First-principles data

bis(N,N'-diisopropylacetamidinato)cobalt adsorbed on α-cristobalite SiO2(101) with 4.9 single silanols per nm² (coverage 0.61 per nm², intact) was studied in r2SCAN+rVV10, where its surface preparation energy (distortion to the adsorption geometry) equals 0.18 eV, its deformation energy of the adsorbate equals 0.09 eV, its interaction energy between the deformed adsorbate and the deformed surface equals -1.48 eV and its nonlocal correlation contribution to the adsorption energy (dispersion) equals -0.64 eV.